Simulation summary

compound	space group	system	functional	remark	oxygen-17 hyperfine interaction tensor eigenvalue closest to zero [MHz]	¹⁷O A-tensor eigenvalue of intermediate magnitude [MHz]	principal component of A(¹⁷O) with the largest absolute value [MHz]	core correction A1c to the ¹⁷O Fermi-contact hyperfine coupling [MHz]
alpha-quartz SiO2	P3221	vacancy of O, charge -1, spin 1/2, about C1 symmetry, nucleus: O with 2 Si at 1.61 Å, 3.88 Å from the atom with the most spin	HSE06	a lower, rearranged state exists	-4.55	-4.60	-5.96	0.15
monoclinic HfO₂	-	Cu dopant on a Hf site, charge -1, spin 1, about C1 symmetry, nucleus: O with 1 Cu at 1.92 Å and 2 Hf at 2.03 to 2.10 Å, 1.92 Å from the atom with the most spin, mean of 2 alike	HSE06	the ground state is unsure	-19.1	-20.0	-62.9	12.0